{"compound": "c-silicon", "system": "S–C defect pair (S_Si–C_Si), charge +1, spin 1/2, about C3v symmetry, nucleus: Si with 1 C at 1.91 Å and 3 Si at 2.37 to 2.41 Å, 1.91 Å from the atom with the most spin, mean of 3 alike", "method": "DD-PBE0 on HSE06 geometries", "remark": "sensitive to the k-mesh", "Voronoi atomic spin population ρ [electrons]": 0.009}
{"compound": "4H-silicon carbide", "space_group": "P6₃mc, #186", "system": "vacancy–Mg defect pair (V_Si–Mg_Si), 4H polytype, charge +1, spin 3/2, on the quasi-cubic site of Si and the quasi-cubic site of Si, about C1 symmetry, nucleus: Si with 4 C at 1.83 to 1.90 Å, 1.83 Å from the atom with the most spin", "method": "DD-PBE0 on HSE06 geometries", "remark": "a state with opposed spins is lower; the ground state is unsure", "Voronoi atomic spin population ρ [electrons]": 0.013}
{"compound": "baddeleyite-type hafnium oxide", "system": "Mo incorporated on the Hf sublattice, charge +1, spin 1/2, about C1 symmetry, nucleus: Mo with 7 O at 1.89 to 2.26 Å, part of the defect and with the most spin", "method": "r2SCAN on HSE06 geometries", "Voronoi atomic spin population ρ [electrons]": 0.815}
{"compound": "zinc-blende SiGe", "space_group": "F-43m", "system": "C on Si's site next to interstitial H, an ordered alloy, charge 0, spin 1/2, about C3v symmetry, nucleus: Si with 4 Ge at 2.39 to 2.40 Å, 5.81 Å from the atom with the most spin, mean of 3 alike", "method": "r2SCAN on HSE06 geometries", "Voronoi atomic spin population ρ [electrons]": 0.027}
{"compound": "alpha-quartz silica", "system": "Pt interstitial defect, charge +1, spin 1/2, about C2 symmetry, nucleus: Si with 4 O at 1.59 to 1.67 Å, 2.78 Å from the atom with the most spin, mean of 2 alike", "method": "HSE06 hybrid DFT", "Voronoi atomic spin population ρ [electrons]": -0.001, "net p-electron spin within the atom's projector augmented-wave sphere [electrons]": -0.001}
{"compound": "beta-silicon nitride", "system": "Au interstitial defect, charge -2, spin 1/2, about Cs symmetry, nucleus: Si with 4 N at 1.69 to 1.75 Å, 3.17 Å from the atom with the most spin, mean of 2 alike", "method": "HSE06 hybrid DFT", "remark": "this charge is never the stable one", "Voronoi atomic spin population ρ [electrons]": 0.014, "integrated s spin density inside the atomic PAW sphere [electrons]": 0.006, "net p-electron spin within the atom's projector augmented-wave sphere [electrons]": 0.007, "d-projected spin magnetization within the atom's PAW sphere [electrons]": 0.001}